* CaY3Mn4O12 [No. 6], evaluated at temperature T = 600 K: r²SCAN+U (remark: metallic, and in good metals electrons carry most of the heat; the lattice part leaves out scattering by electrons, so may be too high) κL 2.9 W m-1 K-1, lattice thermal conductivity κl in the absence of isotopic disorder 2.9 W m-1 K-1, lattice thermal conductivity of a polycrystal with 100 nm grains 2.6 W m-1 K-1, lattice contribution to the thermal diffusivity 0.82 mm²/s, volumetric heat capacity at constant volume 3.53 MJ/(m³ K), heat-capacity-weighted phonon–phonon linewidth in per cent of frequency 5.4